DFT results

DD-PBE0 on HSE06 geometries run on elemental silicon, C interstitial complexed with a H interstitial, charge 0, spin 1/2, about C1 symmetry, nucleus: Si with 4 Si at 2.37 to 2.44 Å, 3.34 Å from the atom with the most spin (remark: the isotropic part lacks core polarization) finished: isotropic HFCC of ²⁹Si = -58.7 MHz, anisotropic ²⁹Si hyperfine constant b (A∥ = a + 2b) = 2.03 MHz
HSE06 run on 4H-carborundum (P63mc), Si-site vacancy complexed with a F interstitial, 4H polytype, charge 0, spin 3/2, on the hexagonal site of Si, about Cs symmetry, nucleus: Si with 4 C at 1.83 to 1.90 Å, 1.83 Å from the atom with the most spin, mean of 4 alike (remark: a state with opposed spins is lower; not HSE06's ground state; the isotropic part lacks core polarization) finished: isotropic HFCC of ²⁹Si = 11.8 MHz, anisotropic ²⁹Si hyperfine constant b (A∥ = a + 2b) = 0.17 MHz
DD-PBE0 on HSE06 geometries run on alpha-quartz silicon(IV) oxide, Si-site B complexed with Si-site Ge, charge +1, spin 1, about C1 symmetry, nucleus: Si with 4 O at 1.59 to 1.69 Å, 1.69 Å from the atom with the most spin (remark: HSE06, which gave the structure, may spread the hole too far; the isotropic part lacks core polarization) finished: isotropic HFCC of ²⁹Si = 12.4 MHz, anisotropic ²⁹Si hyperfine constant b (A∥ = a + 2b) = -0.40 MHz
r2SCAN on HSE06 geometries run on sinoite (disilicon dinitride oxide), Si-site Al complexed with a H interstitial, charge +1, spin 1/2, about C1 symmetry, nucleus: Si with 1 O at 1.60 Å and 3 N at 1.70 to 1.77 Å, 1.77 Å from the atom with the most spin (remark: the isotropic part lacks core polarization) finished: isotropic HFCC of ²⁹Si = 21.3 MHz, anisotropic ²⁹Si hyperfine constant b (A∥ = a + 2b) = -0.30 MHz
PBEsol on HSE06 geometries run on beta-trisilicon tetranitride (P63/m), Si-site B complexed with Si-site B, charge -1, spin 1/2, about Cs symmetry, nucleus: Si with 4 N at 1.73 to 1.81 Å, 1.81 Å from the atom with the most spin (remark: the isotropic part lacks core polarization) finished: isotropic HFCC of ²⁹Si = 27.3 MHz, anisotropic ²⁹Si hyperfine constant b (A∥ = a + 2b) = -0.67 MHz
HSE06 run on zinc-blende SiGe (F-43m), vacancy of Si, an ordered alloy, charge -1, spin 3/2, about Td symmetry, nucleus: Si with 4 Ge at 2.40 to 2.41 Å, 6.17 Å from the atom with the most spin, mean of 12 alike (remark: the isotropic part lacks core polarization) finished: isotropic HFCC of ²⁹Si = -3.44 MHz, anisotropic ²⁹Si hyperfine constant b (A∥ = a + 2b) = -0.73 MHz